DFT results

* EuYbH$_2$Br$_2$ (P4mm, #99): DFT-r2SCAN per-atom electron population of the occupied Eu(5d) states 1.2, occupied Eu 5d band centre relative to the VBM -5.14 eV, per-atom electron population of the occupied Eu(4f) states 6.9, occupied Eu 4f band centre relative to the VBM -0.52 eV, per-atom electron population of the occupied Yb(5d) states 1.2, occupied Yb 5d band centre relative to the VBM -5.19 eV
* Mg6Pd5As (Immm): DFT-r2SCAN real permittivity ε′ at 633 nm -11, ε$_2$ at 633 nm 17
* C$_{20}$H$_{24}$N$_6$NiO$_4$ (P$\bar{1}$, #2): r2SCAN+rVV10 effective hole mass along a direction tilted 12° from the normal to the a–b plane 21 mₑ, m$_h$* (2° from b) 44 mₑ
* rubidium lithium cerium sulfide Rb$_3$LiCe$_2$S$_6$ (C2/m, #12): DFT-HSE06 computed band gap 2.46 eV
* CrMnGa (I4mm): DFT-r2SCAN average on-site plus induced spin moment μ$_s$ per Cr 3.28 μB, average on-site plus induced spin moment μ$_s$ per Mn 3.42 μB
* V$_2$MoRh intermetallic (P4/mmm, #123): DFT-r2SCAN R at λ = 450 nm 60 %, R at λ = 550 nm 64 %, R at λ = 633 nm 67 %, R at λ = 650 nm 68 %
* Y$_5$ZrIr$_6$ intermetallic (Cmmm, #65): DFT-r2SCAN R at λ = 450 nm 34 %, R at λ = 550 nm 46 %, R at λ = 633 nm 60 %, R at λ = 650 nm 61 %
* Li3HoEr2Se6 (C2/m): DFT-r2SCAN per-atom electron population of the occupied Ho(5d) states 1.8, per-atom electron population of the occupied Er(5d) states 1.8, per-atom electron population of the occupied Se(4p) states 4.9, occupied Se 4p band centre relative to the VBM -1.92 eV